First-principles data

| crystal | system | theory | remark | mean ICOHP of the intact back bonds to F, O before the modification (lifted surface Mg bonded to 2 F of the added atoms) [eV] | mean ICOHP of the intact back bonds to F, O after the modification (lifted surface Mg bonded to 2 F of the added atoms) [eV] |
|---|---|---|---|---|---|
| fluorinated MgO(111) surface, 13.1 bridge-bonded F per nm², carrying 6.6 adsorbed HF per nm² | periodic surface cell, 0.92 nm² in area | r²SCAN+rVV10 | a rebuilt layer, which a real surface needn't reach; from a provisional projection | -1.32 | -1.14 |